First-principles data

When the (110) surface of V3CoNi2 (space group P4/mmm) (3.5 Å film) is calculated with HSE06, the density of states within about 0.2 eV of the Fermi level is 0.891 states/eV per atom.
When iron (space group Fm-3m, No. 225) is calculated with PBEsol, the density of states within about 0.2 eV of the Fermi level is 1.643 states/eV per atom, the mean Fermi velocity is 3.715 10⁵ m/s and the spin polarisation near the Fermi level is -8.72 %.